monoclinic zirconia [P2_1/c], Zr-site Co, charge 0, spin 5/2, about C1 symmetry, nucleus: O with 3 Zr at 2.13 to 2.30 Å and 1 Co at 2.15 Å, 2.15 Å from the atom with the most spin
functional: HSE06
principal component of A(¹⁷O) with the smallest absolute value: -5.22 MHz
oxygen-17 hyperfine interaction tensor eigenvalue with the middle absolute value: -6.68 MHz
¹⁷O principal hyperfine coupling constant (largest in magnitude): -13.3 MHz
core contribution to the ¹⁷O Fermi contact term: 2.08 MHz